DFT results

At the PBEsol on HSE06 geometries level, the manganese–boron complex (Mn_i–B_Si) in diamond cubic Si (charge +1, spin 5/2, about C3v symmetry, nucleus: Si with 1 B at 2.18 Å, 3 Si at 2.37 to 2.48 Å and 1 Mn at 2.60 Å, 2.6 Å from the atom with the most spin, mean of 3 alike) shows a spin-up minus spin-down electron count in the atom's Voronoi cell of 0.062 electrons. At the PBEsol on HSE06 geometries level, aluminum replacing silicon in 4H-SiC (4H polytype, charge 0, spin 1/2, on the hexagonal site of Si, about C1 symmetry, nucleus: C with 4 Si at 1.88 to 1.90 Å, 3.01 Å from the atom with the most spin) (remark: the cell is far too small for this state; sensitive to the k-mesh) shows a spin-up minus spin-down electron count in the atom's Voronoi cell of 0.038 electrons.